DFT results

amorphous InGaZnO4 with 6.9 OH per nm², N atom (in C8H25N4Sn; bonded to 2 C and Sn, and to Ga of the surface) of reacted Sn(NMe2)4 (turned into C8H25N4Sn (with H from the slab, on Ga and O)), coverage 0.86 per nm² by r2SCAN ΔSCF on r2SCAN+rVV10 geometries (remark: its lab check passed, but had no case like this; one small patch, and a learned potential made the glass; the surface is metastable, as it has a lower form; other products may be lower) => core-level N 1s binding energy (from the vacuum level of the adsorbate-free surface, calibrated to one measured line) 403.96 eV
dissociation step H₂(a) → 2 H(a) over Ru(0001) with an adlayer of 3.9 C₂H₅ per nm², surface cell area 1.02 nm² by optB88-vdW//rev-vdW-DF2 (remark: the same calculation in rev-vdW-DF2 missed its lab check on clean surfaces' barriers) => reverse activation barrier from the separately adsorbed products 0.63 eV, energy of the transition state relative to the gas-phase reactant -0.23 eV, energy of the transition state less that on the clean surface, both relative to the gas 0.16 eV
Pd (single atom) / free-standing pristine 1L 1H-WSe₂, adsorbed state, 81-atom supercell of the sheet by HSE06+rVV10 on r2SCAN+rVV10 geometries => highest filled level relative to the vacuum (on the atom's side) -5.47 eV, lowest empty level relative to the vacuum (on the atom's side) -3.42 eV
thermal-mode ALD of RuAl, step 1 Ru(CO)₅, step 2 Al(CH₃)₂Cl, step 3 H₂, on the Al-terminated RuAl(100) growth surface, doses: 10 Pa for 2 s then 100 Pa for 10 s then 100 Pa for 10 s, with 5 s purges by a mean-field microkinetic model on optB88-vdW//rev-vdW-DF2 (worse than guessing on published processes) (remark: this model missed its lab check; growth from the precursor alone may be false; the model has no sink for the precursor's carbon, so any that stays limits growth; no growth of RuAl, with solid C favoured; that may be false, as this functional puts deposition too far uphill) => net Al growth per cycle (100 °C) 0.00 atoms/nm², net Ru growth per cycle (100 °C) 0.00 atoms/nm²
one-electron reduction of [FeF₂(H₂O)₄]⁺ to [FeF₂(H₂O)₄] in aqueous solution by PBE0-D3(BJ)/SMD//B3LYP-D4 with no outer waters and a literature proton hydration energy (remark: the same calculation in ωB97M-V/SMD missed its lab check; the method's mean absolute error on like measurements is 0.38 V) => standard reduction potential vs SHE 0.49 V
Pt(MeCp)Me3 adsorbed on bare TiN(111), ending in Ti, non-dissociative adsorption, θ = 1.08 nm⁻² by rev-vdW-DF2 (remark: partly dissociated, with a bond stretched by over 18%; may include a change of the slab's magnetic state; at best metastable, as a reacted form is lower in r2SCAN+rVV10) => shortest bond from adsorbate C to surface Ti 2.07 Å
amorphous indium gallium zinc oxide with an atomic ratio of In:Ga:Zn = 1:3:6, In atom (bonded to 6 O; 3.39 Å from the defect) at interstitial H (charge -1; as H on metal; nearest metals Zn at 1.7 Å, In at 1.8 Å, In at 2.7 Å, Zn at 3.3 Å and In at 3.4 Å) by DFT-r2SCAN (remark: such values missed their lab check, which had only other elements; a learned potential made the glass; usually not the lowest form at this charge) => quadrupole coupling C_Q of ¹¹⁵In -215 MHz, field-gradient asymmetry η 0.59
4H-SiC in P63mc, Co on Si's site, 4H polytype, charge -1, spin 2, on the hexagonal site of Si, about Cs symmetry, nucleus: C with 4 Si at 1.88 to 1.89 Å, 4.75 Å from the atom with the most spin, mean of 3 alike by r2SCAN on HSE06 geometries (remark: the ground state is unsure; in a test radical the isotropic part was over 25% off the all-electron value) => isotropic ¹³C hyperfine coupling a 3.64 MHz, axial ¹³C hyperfine coupling b (A∥ = a + 2b) 0.67 MHz
gaseous Zn(SiH3)2, name: bis(silyl)zinc by r2SCAN-D4//ωB97X-D3(BJ) (remark: not checked against measurements) => vertical ionization energy 8.66 eV, adiabatic ionization energy 8.18 eV, adiabatic electron affinity 0.58 eV, anion vertical detachment energy 1.24 eV
gas-phase dissociative ionization e⁻ + AlCl3(thf) → AlCl2(thf) + Cl⁺ + 2 e⁻, thf: tetrahydrofuran by PBE0-D3(BJ)//ωB97X-D3(BJ) (remark: not checked against measurements) => thermochemical threshold energy at 0 K 18.21 eV
amorphous ternary oxide containing indium and gallium in a mole ratio of 1 to 1, In atom (with a share of the trapped electrons; neighbours O at 2.02, 2.16, 2.38 and 2.53 Å; nearest metal In at 2.94 Å; 1.75 Å from the defect) at an O vacancy (charge 0; the missing O was bonded to 4 In; nearest metals In at 1.7 Å, In at 2.1 Å, In at 2.5 Å, In at 2.6 Å and Ga at 3.8 Å) by LAK ΔSCF on r2SCAN geometries (remark: not checked against measurements; a learned potential made the glass; includes a lasting rearrangement of the glass) => core-level In 3d binding-energy shift (relative to its element's mean in the defect-free film) -0.71 eV
dissociation of adsorbed CCN into C2* and N* on Si-terminated CoSi₂(111) by optB88-vdW//rev-vdW-DF2 (remark: not checked against measurements; the surface itself rearranges) => reaction energy (each species adsorbed separately) 0.75 eV
SiF₄ on the 2×1 reconstructed Si(100) surface terminated by one H per dimer atom, non-dissociative adsorption, θ = 0.85 nm⁻² by r2SCAN+rVV10 (remark: not checked against measurements) => adsorption energy (negative if bound) -0.25 eV
the gas-phase dissociation InH3(PMe3) → InH2(PMe3) + H by ωB97M-V//ωB97X-D3(BJ) (remark: not checked against measurements) => bond dissociation energy at 0 K 3.15 eV
O₂ molecule at an interstitial site in amorphous InGaZnO with an In:Ga:Zn ratio of 3:1:1, adjacent to a void, where the charge 0 state is a triplet O₂ molecule with one O bound to In (2.61 Å) and one bound to no metal by DFT-r2SCAN (remark: a learned potential made the glass; not checked against measurements, and a related check on crystals missed; one site in one model; in a larger cell the conduction band may take its electrons) => effective correlation energy U 0.35 eV
SnNb3S6 in P6322, r2SCAN structure by r2SCAN + Boltzmann transport with a constant relaxation time (remark: this method missed its lab check on Hall coefficients for a constant mean free path; so anisotropic that a polycrystal's value can lie far from the mean) => ordinary weak-field Hall coefficient at 295 K (negative if electron-like) (field along a) 4.53 ×10⁻¹⁰ m³/C, ordinary weak-field Hall coefficient at 295 K (negative if electron-like) (field along c) 14.2 ×10⁻¹⁰ m³/C, ordinary weak-field Hall coefficient at 295 K (negative if electron-like) (averaged over directions) 7.77 ×10⁻¹⁰ m³/C
EtSH adsorbed on bare θ-TaN(0001), ending in Ta, non-dissociative adsorption, θ = 1.12 nm⁻² by vdW-DF2 (remark: the surface is metastable, as it has a lower form; at best metastable, as a reacted form is lower in r2SCAN+rVV10) => shortest bond from adsorbate S to surface Ta 2.54 Å
amorphous indium gallium zinc oxide (In:Ga:Zn = 1:3:2 in atomic ratio) with interstitial hydrogen, model 7 (168 atoms/cell) by HSE06 + transition-state theory with r2SCAN prefactors (remark: a learned potential made the glass; the activation energy is too high, to judge by measurements) => log10 of the defect's diffusivity in cm²/s (at 100 °C, Fermi level at the conduction band minimum, with trapping at charge -1) -16.2, log10 of the defect's diffusivity in cm²/s (at 200 °C, Fermi level at the conduction band minimum, with trapping at charge -1) -13.1, log10 of the defect's diffusivity in cm²/s (at 300 °C, Fermi level at the conduction band minimum, with trapping at charge -1) -11.2, log10 of the defect's diffusivity in cm²/s (at 400 °C, Fermi level at the conduction band minimum, with trapping at charge -1) -9.8
Al(C₂H₅)₃I* + TiI₃* → Al(C₂H₅)₂I* + Ti(C₂H₅)I₃* step on the (110) surface of Al₃Ti with Al termination by optB88-vdW//rev-vdW-DF2 (remark: the same calculation in rev-vdW-DF2 missed its lab check; the barrier may be too low, as DFT didn't follow the whole path) => activation barrier from the separately adsorbed reactants 0.54 eV
gas-phase reaction GaH2Et → GaH3 + C2H4 by transition-state theory on CCSD(T)//PBE0-D3(BJ) (remark: not checked against measurements) => log10 of the high-pressure rate constant in s⁻¹ (200 °C) -2.9, log10 of the high-pressure rate constant in s⁻¹ (300 °C) -0.2, log10 of the high-pressure rate constant in s⁻¹ (400 °C) 1.7
short-circuited SrRuO₃/PbTiO₃/SrRuO₃ (001) capacitor with a tetragonal P4mm film and RuO₂-terminated electrodes, 17 cation-containing layers, PbO facing the electrodes, cubic SrRuO₃ perovskite strained into registry with the film, atomically abrupt, monodomain by RPBE on r2SCAN+rVV10 geometries (remark: the same calculation in HSE06 missed its lab check; a band edge is near the Fermi level in r2SCAN+rVV10, so carriers may spill into the film) => electron barrier (interface that the polarization points away from) 1.12 eV, electron barrier (interface that the polarization points toward) -0.10 eV, hole barrier (interface that the polarization points away from) 0.61 eV, hole barrier (interface that the polarization points toward) 1.82 eV
amorphous indium gallium zinc oxide with an atomic ratio of In:Ga:Zn = 2:1:3, Ga atom (bonded to 4 O; 3.66 Å from the defect) at an O vacancy holding two H (charge +2; as one H on metal and a hydroxyl; the missing O was bonded to 1 In and 3 Zn; nearest metals Zn at 1.7 Å, Zn at 2.2 Å, Zn at 2.2 Å, In at 2.5 Å and Zn at 3.0 Å) by DFT-r2SCAN (remark: not checked against measurements; a learned potential made the glass; without the cell's charged background, about 0.2 eV higher per unit of positive charge; with the core hole its sign may differ) => initial-state Ga 1s binding-energy shift (relative to its element's mean in the defect-free film) 0.24 eV, initial-state Ga 1s binding-energy shift (relative to the same atom without the defect) 0.04 eV
substitutional Br at the Ti site 4.7 Å below the Si-terminated C54-TiSi₂(111) surface, lattice constants ordered a < b < c, bromine displaced from the site upon relaxation by rev-vdW-DF2 (remark: this method missed its lab check on pure metals; the clean surface is partly reconstructed) => substitution energy (Br taken from gaseous HBr minus ½ H2, Ti returned to solid Ti) 5.81 eV
AlN (wurtzite), Zn content 16.7% and Si content 16.7% of cation sites, (0001) film, equibiaxial strain 0%, one SQS realization, cell contents Al₃₂Zn₈Si₈N₄₈ by DFT (LDA) (remark: the same calculation in r2SCAN+rVV10 missed its lab check) => optical permittivity perpendicular to c 4.76, optical permittivity along c 4.98